bare Ru(0001) vs. a-SiO2 (4.1 OH/nm²), initial uptake of (2,4-dimethylpentadienyl)(ethylcyclopentadienyl)ruthenium after the inhibitor bis(dimethylamino)dimethylsilane (100 Pa; a full layer wherever it stays), 10 Pa precursor partial pressure / transition-state theory on r2SCAN+rVV10 (no better than guessing on published processes) (remark: this method missed its lab check on sticking probabilities; first steps on ideal surfaces, not a film's selectivity; one patch of a glass that a learned potential made; the slab has a lower form; this approach missed its lab check on selectivity; uptake on Ru(0001) may be too high; uptake on SiO2 is rough) / orders of magnitude by which uptake on Ru(0001) is faster than on SiO2 at 150 °C: 12.0 / orders of magnitude by which uptake on Ru(0001) is faster than on SiO2 at 250 °C: 8.5 / orders of magnitude by which uptake on Ru(0001) is faster than on SiO2 at 350 °C: 6.2